Computed values

Crystal, System, Method, Result
Al-terminated γ-TiAl(110) with one Al atom replaced by Pt at a depth of 2.7 Å, planes indexed using the cell with four atoms, rev-vdW-DF2, height of Pt relative to the top atomic plane of the clean surface -2.80 Å; off-center displacement of Pt 0.07 Å; closest platinum–aluminum contact distance 2.69 Å; closest platinum–titanium contact distance 2.83 Å; net charge on platinum (Bader partitioning) -2.63 e; Δr_max (host atoms) 0.08 Å
Co/Si-terminated CoSi(100) with one Co atom 0.9 Å below the surface replaced by Pt, -, rev-vdW-DF2, height of Pt relative to the top atomic plane of the clean surface -0.70 Å; off-center displacement of Pt 0.17 Å; closest platinum–silicon contact distance 2.44 Å; closest platinum–cobalt contact distance 2.72 Å; net charge on platinum (Bader partitioning) -1.28 e; Δr_max (host atoms) 0.22 Å
Si-terminated PtSi(011) slab with Pt substituted at one Si site 5.1 Å below the surface, "crystal axes b, a, c in order of increasing length", rev-vdW-DF2, height of Pt relative to the top atomic plane of the clean surface -5.07 Å; off-center displacement of Pt 0.24 Å; closest platinum–silicon contact distance 2.45 Å; distance from the Pt atom to its nearest Pt neighbor 2.68 Å; net charge on platinum (Bader partitioning) -0.61 e; Δr_max (host atoms) 0.44 Å
Al-terminated θ-CuAl2(001) surface with one Al atom at 4.7 Å depth replaced by Pt, -, rev-vdW-DF2, height of Pt relative to the top atomic plane of the clean surface -4.71 Å; off-center displacement of Pt 0.26 Å; closest platinum–aluminum contact distance 2.50 Å; closest platinum–copper contact distance 2.72 Å; net charge on platinum (Bader partitioning) -1.79 e; Δr_max (host atoms) 0.22 Å